DFT results

hexagonal Br3CsV (#194), spins ferromagnetic / DFT (PBE) / net moment: 0.60 μB per atom
cubic Ba2HfO6Ru (#225), +1.5% uniaxial strain along [001] / r2SCAN meta-GGA / net moment: 0.20 μB per atom
AuMn (Pm-3m) / DFT (PBEsol) / net moment: 0.00 μB per atom
tetragonal Ba2MnMoO6 (#123) / PW91 / net moment: 0.31 μB per atom